Calculated properties

compound & symmetry & system & theory & remark & result \\
\hline
adsorbed AlCl3 on CoAl(110) (mixed Al/Co termination, Al precoverage 14.3 nm⁻²) & - & 0.91 nm² cell & rev-vdW-DF2 & - & net charge of the adsorbed species by Bader analysis -1.28 e; work function change upon adsorption, ΔΦ 0.43 eV; highest harmonic vibrational frequency of the adsorbate 333 1/cm \\
hydroxylated monoclinic HfO2(-111) surface (2.3 terminal OH/nm², 2.3 bridging OH/nm²) & - & Sn atom (in C6H18N3Sn; bonded to 3 N, and to 2 O of the surface) of the adsorbed product of the step O-H* + Sn(NMe2)4 → O-Sn(NMe2)3* + HNMe2, coverage 0.76 per nm² & PBEsol ΔSCF on r2SCAN+rVV10 geometries & not checked against measurements; the product may have lower forms & Sn 3d5/2 BE shift referenced to Sn bonded to 4 N in the free tetrakis(dimethylamino)tin molecule -0.17 eV \\
rock-salt TaC & Fm-3m & W on Ta's site & PBEsol & not checked against measurements & ΔE_f at a hydrostatic volume change ΔV/V_0 = -1.5% -49 meV; ΔE_f at a hydrostatic volume change ΔV/V_0 = +1.5% 48 meV; change in defect formation energy at -2% biaxial strain in the (001) plane -114 meV; change in defect formation energy at +2% biaxial strain in the (001) plane 103 meV; change in defect formation energy at -1% strain under uniaxial stress along [100] -22 meV; change in defect formation energy at +1% strain under uniaxial stress along [100] 24 meV \\
hydroxylated α-Al2O3(0001) surface with 15.3 bridging OH groups per nm² & - & band of the O-H stretch of hydrogen-bonded OH bonded to two Al (the lower in wavenumber of 2 such; 2 modes per cell) at the reacting site before the step O-SiMe3* + TiCl4 → O-TiCl3* + SiMe3Cl (earlier: SiMe3(NMe2) binds at O-H and loses NMe2 as HNMe2), 1.4 nm² cell & r2SCAN+rVV10 & - & average interatomic distance in the bonds that stretch 0.973 Å; Cartesian interatomic force constant along the bond 43.9 eV/Å²; H···O hydrogen-bond length 2.08 Å \\
pristine Mo(110) slab & - & band of the umbrella of CH3 bonded to Al (one mode per cell) at the reacting site after the step AlMe3 → AlMe2* + Me*, 1.1 nm² cell & r2SCAN+rVV10 & not checked against measurements; the product may have lower forms & surface-normal component of the infrared intensity per cell 3.6 km/mol \\
cubic Sc2O3 & Ia-3, #206 & indium diffusing interstitially, path: the lowest for long-range travel, charge +3 & r2SCAN & a rival form or path lies close; not checked against measurements & lowest principal value of the elastic dipole difference, saddle point minus orientation-averaged ground state (positive = expansive) 5.6 eV; middle principal value of the elastic dipole difference between the transition state and the orientational average of the ground state, positive for expansion 8.6 eV; largest eigenvalue of ΔP_ij = P_ij(saddle) − ⟨P_ij(ground state)⟩ averaged over orientations (positive for lattice expansion) 11.5 eV \\
the aqueous oxidation of the Si-Si bond of SiF2-Si on an edge of a ten-atom cage cut from silicon and capped with H, as on a (100) face (a cluster model of silicon) by peracetic acid with HF & - & 3 further explicit waters, etchant at 1 mol/L, its parts already together, multistep oxidation & r2SCAN-D4/SMD//B3LYP-D4 & this method missed its lab check; the change with temperature is unreliable & decadic logarithm of the Eyring–Polanyi rate per bond in s⁻¹ at 80 °C with the pre-formed etchant complex at 1 mol dm⁻³ 5.8 \\
a-HfO2 on a-In3GaZn2O8 & - & O atom (bonded to 1 H at 0.97 Å and 2 Hf at 2.10 to 2.29 Å; bonded to the added H; 1.4 Å into the amorphous HfO2 from the interface) at an O vacancy with added 2 H (charge +4; 0.7 Å into the amorphous HfO2 from the interface) in a stack & PBEsol ΔSCF on HSE06 geometries & atoms' shifts narrowly missed their lab check; one small model of the interface; includes a wider rearrangement of the stack; the passivant doesn't stay bonded at the defect & O 1s core-level shift relative to the same atom in the defect-free structure 2.21 eV; initial-state O 1s binding energy shift relative to the same atom in the defect-free structure 1.36 eV; core-hole screening contribution to the O 1s shift with respect to the same atom in the absence of the defect 0.85 eV \\
SiCl4* dissociation into SiCl3* and Cl* on Si-terminated Mo3Si(110) with 11.8 preadsorbed N atoms per nm² & - & 1.35 nm² cell & rev-vdW-DF2 & this method missed its lab check on clean surfaces' barriers; the surface itself rearranges; the layer rearranges into a higher form than its reference, and a lower one may exist; the layer rearranges into a lower form than its reference; the layer has a lower arrangement that the search missed; counts from the reactant's rearranged layer; may include a further rebuilding of the surface & reverse activation barrier from the separately adsorbed products 2.18 eV \\
rutile GeO2(110) pre-fluorinated to 5.6 terminal and 5.6 bridging F per nm², with 1.9 HF per nm² subsequently adsorbed & - & 1.07 nm² cell & r2SCAN+rVV10 & sensitive to the slab's thickness & vacuum level offset between the modified and unmodified surfaces (modified minus unmodified), referenced to the bulk-like region of the slab 0.27 eV \\
C-type Y2O3 & - & nearest-neighbor Hf_Y–V_Y pair, charge -1, spin 1/2, on the Y site with 6 O at a mean 2.28 Å and the Y site with 6 O at a mean 2.28 Å, about C1 symmetry, nucleus: Hf with 6 O at 1.98 to 2.27 Å, part of the defect, 5.67 Å from the atom with the most spin & r2SCAN on HSE06 geometries & this charge is never the stable one & ∫(ρ↑ − ρ↓) dV over the atom's Voronoi cell 0.000 electrons \\
H-covered Ge(110) with one adatom bound to each topmost Ge & - & etch step (*Ge)(*GeH)2Ge• + CHF3(g) → (*Ge)(*GeH)2GeF + CHF2(g) (the dangling bond taking F from CHF3), 1.36 nm² cell & r2SCAN+rVV10 & - & μ_⊥(TS) − μ_⊥(initial surface) per cell, positive toward the vacuum 0.04 e Å; transition-state Hirshfeld charge of the reacting germanium atom 0.11 e; transition-state Hirshfeld charge of the reacting carbon atom 0.21 e; transition-state Hirshfeld charge of the reacting fluorine atom -0.20 e; dipole moment change Δμ_z per cell (z pointing out of the surface, after minus before the step, any volatile product removed) -0.14 e Å \\
the reaction CH3CNC(CH2)CH2* → CH2C(CH2)NCCH2* + H* on Co/Si-terminated CoSi2(110) & - & - & rev-vdW-DF2 & this method missed its lab check; the surface itself rearranges & activation barrier relative to the adsorbed reactant 0.58 eV \\
clean hexagonal La2O3(0001) & - & band of the Hf-O stretch of O bonded to Hf and two La (one mode per cell) at the reacting site after the step HfCl4 → HfCl3* + Cl*, 1.2 nm² cell & rev-vdW-DF2 & other bonds also changed, which the equation doesn't show; the product may have lower forms & average interatomic distance in the bonds that stretch 1.922 Å \\
β-Si3N4(0001) surface terminated with 6.0 NH2 and 6.0 NH per nm² & - & band of the free N-H stretch of hydrogen-bonded NH2 bonded to Si (one mode per cell) at the reacting site before the step N-HfCl(NH2)2* + NH3 → N-Hf(NH2)3* + HCl (earlier: HfCl4 binds at N-H and loses Cl as HCl, then NH3 replaces the grafted group's Cl with NH2, releasing HCl (twice)), 1.5 nm² cell & PBEsol & - & average interatomic distance in the bonds that stretch 1.022 Å \\
Mn at the coincidence interface of Mo(110) with two sheets of graphene & - & one solute atom per 1.12 nm², matched at 16:22 surface cells, rotated by 6.2°, graphene strained by -0.1% and -2.6% & RPBE+D4 & the same calculation in r2SCAN missed its lab check; an idealized interface, with no sites tried inside the graphene; its dispersion energy is unsure; its electronic state is unsure & change in ideal cleavage energy per impurity atom with the impurity staying on graphene (Rice–Wang, negative if weakening) 3.37 eV \\
a single Bi adatom at an A step (with a square microfacet) of Pt(111) & - & - & PBEsol & - & E(step foot) − E(terrace) -0.791 eV \\
SiFI2* → SiFI* + I* on the Si-terminated Mo5Si3(110) surface & - & - & rev-vdW-DF2 & not checked against measurements & reaction energy at infinite separation of the adsorbed species -0.94 eV \\
a free-standing (100) film of 6 cation layers cut from antipolar orthorhombic (Pbca) Hf0.5Zr0.5O2 & - & indexed on a 10.0 × 5.2 × 5.1 Å cell, Hf and Zr in alternate planes, with 1 × (O added as a peroxide) on each face per 27 Å² cell & r2SCAN+rVV10 & not checked against measurements & mean QTAIM charge of the cations in cation plane 1 from the surface (top and bottom averaged) 2.62 e; mean QTAIM charge of the cations in cation plane 2 from the surface (top and bottom averaged) 2.67 e; mean QTAIM charge of the cations in cation plane 3 from the surface (top and bottom averaged) 2.67 e \\
SnF4(001) & - & reaction Sn(OCH3)3* + F* → Sn vacancy + SnF(OCH3)3(g) at a top Sn atom (originally bonded to 6 F), 1.65 nm² cell & r2SCAN+rVV10 & not checked against measurements & energy cost of releasing the etch product from the surface into the gas phase 4.97 eV \\
Si0.5Ge0.5(100) p(2×2) buckled-dimer surface with 3.3 O atoms nm⁻² adsorbed on the initially clean surface & - & 1.23 nm² cell & r2SCAN+rVV10 & a rebuilt layer, which a real surface needn't reach; from a provisional projection; one random arrangement of the alloy & mean ICOHP per O–Si bond, added O with 2 Si neighbours -8.27 eV; mean ICOBI per O–Si bond, added O with 2 Si neighbors 0.75 \\
GaN & - & nearest-neighbor Cd_Ga–Li_i pair, charge +1, spin 1/2, about Cs symmetry, nucleus: Ga with 4 N at 1.94 to 1.95 Å, 3.49 Å from the atom with the most spin & HSE06 & the isotropic part lacks core polarization & gallium-69 hyperfine parameter along the principal axis of weakest coupling -20.1 MHz; ⁶⁹Ga A-tensor eigenvalue of intermediate magnitude -21.4 MHz; ⁶⁹Ga A-tensor eigenvalue of largest magnitude -21.4 MHz \\
bare, unpassivated (001) surface of the C54 polymorph of TiSi2 & - & surface Si atom (bonded to 2 Si and 4 Ti, and to Si of the adsorbate; 0.1 Å below the adsorbate-free surface's top heavy atom; one of 2 alike) beside reacted SiI4 (split into Si (on Si and Ti) and 4 × I (on Ti)), coverage 0.64 per nm² & RPBE ΔSCF on r2SCAN+rVV10 geometries & its lab check passed, but had no case like this; the thin slab distorts; the surface is metastable, as it has a lower form; other products may be lower & Si 2p3/2 BE (vs. E_F, one-point calibration to experiment) 99.16 eV; binding energy offset of the silicon 2p3/2 photoemission peak from the substrate's own peak 0.08 eV \\
α-cristobalite SiO2(101) with a single-silanol density of 4.9 nm⁻² & - & reaction O-WF5* + H2S → O-WF4(SH)* + HF (co-reactant's ligand exchange; following O-H* + WF6 → O-WF5* + HF; the grafted W is bonded to one O of the surface), 1.63 nm² cell & rev-vdW-DF2//r2SCAN+rVV10 & not checked against measurements & pre-reaction adsorption energy (negative = energetically favorable) -0.39 eV; overall reaction energy ΔE (isolated reactants → isolated products) 0.59 eV; ΔE from infinitely separated reactants to infinitely separated products for the best of the sites tested 0.48 eV; reaction energy ΔE_r before product desorption, referenced to the separated reactants 0.15 eV; ΔE_des (gaseous product) 0.44 eV \\